First-principles data

HSE06 on r2SCAN geometries gives a Ga atom (bonded to 4 O; 3.96 Å from the defect) at an O vacancy holding one H (charge +1; as H on metal; the missing O was bonded to 3 Ga; nearest metals Ga at 1.8 Å, Ga at 1.8 Å, Ga at 2.2 Å, Ga at 3.5 Å and Ga at 3.9 Å) in amorphous In-Ga oxide (In:Ga = 1:5) (remark: such values missed their lab check; a learned potential made the glass) a quadrupole coupling C_Q of ⁷¹Ga of 22.4 MHz.

HSE06 on r2SCAN geometries gives a Ga atom (bonded to 4 O at 1.80 to 1.89 Å) (the lower in coupling of 2 such) in amorphous indium-gallium oxide (1:1 In:Ga) (pristine structure from quench run 4) (remark: such values missed their lab check; a learned potential made the glass) a quadrupole coupling C_Q of ⁷¹Ga of -16.9 MHz.

r2SCAN with semicore states predicts that a Ga atom (bonded to 4 O at 1.85 to 1.86 Å) in amorphous indium-gallium oxide (1:2 In:Ga) (pristine structure from quench run 1) (remark: such values missed their lab check; a learned potential made the glass; the sign means little, as η is near 1) has a quadrupole coupling C_Q of ⁷¹Ga of -15.0 MHz.

DFT-r2SCAN gives a Ga atom (neighbours O at 1.79, 1.84 and 1.90 Å; H at 1.64 Å; nearest metal Ga at 3.00 Å; 1.64 Å from the defect) at an O vacancy holding one H (charge +1; as H on metal; the missing O was bonded to 3 Ga; nearest metals Ga at 1.8 Å, Ga at 2.0 Å, Ga at 2.3 Å, Ga at 3.3 Å and Zn at 3.4 Å) in amorphous gallium-zinc oxide (2:1 Ga:Zn) (remark: such values missed their lab check; a learned potential made the glass) a quadrupole coupling C_Q of ⁷¹Ga of 20.5 MHz and a field-gradient asymmetry η of 0.38.

r2SCAN with semicore states predicts that a Ga atom (bonded to 4 O at 1.82 to 1.85 Å) in amorphous indium-gallium oxide (3:1 In:Ga) (pristine structure from quench run 4) (remark: such values missed their lab check; a learned potential made the glass) has a quadrupole coupling C_Q of ⁷¹Ga of 9.3 MHz.

HSE06 on r2SCAN geometries gives a Ga atom (bonded to 4 O; 3.83 Å from the defect) at an O vacancy (charge 0; the missing O was bonded to 1 Ga and 2 Zn; nearest metals Zn at 1.7 Å, Ga at 1.9 Å, Zn at 2.5 Å, Zn at 3.3 Å and Ga at 3.8 Å) in a-InGaZnO4 (low density, 5.53 g/cc) (remark: such values missed their lab check; a learned potential made the glass; it may ionize in a larger cell) a quadrupole coupling C_Q of ⁷¹Ga of -9.8 MHz.

DFT-r2SCAN predicts that a Ga atom (bonded to 4 O; 2.28 Å from the defect) at interstitial H (charge -1; as a hydroxyl; nearest metals Ga at 2.3 Å, In at 2.5 Å, Ga at 2.6 Å, In at 2.8 Å and Ga at 2.9 Å) in amorphous In-Ga-Zn oxide (In:Ga:Zn = 1:2:1) (remark: such values missed their lab check; a learned potential made the glass; it may ionize in a larger cell; metals trap two of the electrons, and in HSE06 such forms are almost never as stable as charge +1; includes a lasting rearrangement of the glass) has a quadrupole coupling C_Q of ⁷¹Ga of -22.1 MHz and a field-gradient asymmetry η of 0.41.

HSE06 on r2SCAN geometries gives a Ga atom (bonded to 5 O; 3.25 Å from the defect) at an O vacancy holding one H (charge +1; as H on metal; the missing O was bonded to 1 In and 2 Ga; nearest metals Ga at 2.1 Å, Ga at 2.4 Å, In at 2.7 Å, Zn at 3.2 Å and Zn at 3.2 Å) in amorphous In-Ga-Zn oxide (In:Ga:Zn = 2:1:2) (remark: such values missed their lab check; a learned potential made the glass) a quadrupole coupling C_Q of ⁷¹Ga of -29.3 MHz.

DFT-r2SCAN gives a Ga atom (bonded to 4 O; 2.58 Å from the defect) at interstitial H (charge -1; as a hydroxyl; nearest metals Ga at 2.5 Å, Ga at 2.6 Å, Ga at 2.6 Å, In at 2.9 Å and In at 2.9 Å) in amorphous In-Ga-Zn oxide (In:Ga:Zn = 2:3:1) (remark: such values missed their lab check; a learned potential made the glass; it may ionize in a larger cell; metals trap two of the electrons, and in HSE06 such forms are almost never as stable as charge +1; the sign means little, as η is near 1) a quadrupole coupling C_Q of ⁷¹Ga of 13.2 MHz and a field-gradient asymmetry η of 0.98.

DFT-r2SCAN predicts that a Ga atom (bonded to 4 O; 3.89 Å from the defect) at interstitial H (charge -1; as H on metal; nearest metals Zn at 1.6 Å, Ga at 1.8 Å, In at 3.0 Å, In at 3.2 Å and Zn at 3.3 Å) in amorphous In-Ga-Zn-O (In:Ga:Zn = 2:1:1) (remark: such values missed their lab check; a learned potential made the glass; usually not the lowest form at this charge) has a quadrupole coupling C_Q of ⁷¹Ga of -8.6 MHz and a field-gradient asymmetry η of 0.51.

LAK on r2SCAN geometries gives a Ga atom (bonded to 4 O; 3.80 Å from the defect) at an O vacancy (charge 0; the missing O was bonded to 1 Ga and 3 Zn; nearest metals Ga at 1.6 Å, Zn at 1.8 Å, Zn at 2.5 Å, Zn at 2.7 Å and Ga at 3.6 Å) in amorphous gallium-zinc oxide (1:1 Ga:Zn) (remark: such values missed their lab check; a learned potential made the glass) a quadrupole coupling C_Q of ⁷¹Ga of 19.6 MHz.

DFT-r2SCAN predicts that a Ga atom (bonded to 4 O at 1.81 to 1.88 Å) (the higher in coupling of 2 such) in amorphous In-Ga-Zn oxide (In:Ga:Zn = 3:2:1) (defect-free, quenched sample 2) (remark: such values missed their lab check; a learned potential made the glass) has a quadrupole coupling C_Q of ⁷¹Ga of 28.0 MHz and a field-gradient asymmetry η of 0.85.

LAK on r2SCAN geometries gives a Ga atom (bonded to 4 O; 3.07 Å from the defect) at an O vacancy (charge +2; the missing O was bonded to 1 In and 2 Ga; nearest metals Ga at 2.6 Å, In at 2.7 Å, Ga at 3.1 Å, Ga at 3.3 Å and Zn at 3.4 Å) in amorphous In-Ga-Zn-O (In:Ga:Zn = 1:4:1) (remark: such values missed their lab check; a learned potential made the glass; includes a lasting rearrangement of the glass) a quadrupole coupling C_Q of ⁷¹Ga of 11.9 MHz.

HSE06 on r2SCAN geometries predicts that a Ga atom (bonded to 4 O at 1.81 to 1.86 Å) in amorphous In-Ga-Zn-O (In:Ga:Zn = 2:2:1) (pristine structure from quench run 1) (remark: such values missed their lab check; a learned potential made the glass; the sign means little, as η is near 1) has a quadrupole coupling C_Q of ⁷¹Ga of -18.8 MHz.

LAK on r2SCAN geometries gives a Ga atom (bonded to 4 O; 2.87 Å from the defect) at interstitial H (charge -1; as H on metal; nearest metals Zn at 1.7 Å, In at 1.9 Å, Zn at 2.7 Å, Ga at 2.9 Å and Zn at 3.4 Å) in amorphous In-Ga-Zn-O (In:Ga:Zn = 1:1:2) (remark: such values missed their lab check; a learned potential made the glass; usually not the lowest form at this charge; includes a lasting rearrangement of the glass) a quadrupole coupling C_Q of ⁷¹Ga of 14.4 MHz.

LAK on r2SCAN geometries gives a Ga atom (bonded to 4 O; 3.18 Å from the defect) at an O vacancy (charge +2; the missing O was bonded to 3 Ga; nearest metals Ga at 2.4 Å, Ga at 2.4 Å, Ga at 3.0 Å, Ga at 3.2 Å and Ga at 3.5 Å) in amorphous Ga2O3 (remark: such values missed their lab check; a learned potential made the glass; includes a lasting rearrangement of the glass) a quadrupole coupling C_Q of ⁷¹Ga of 17.0 MHz.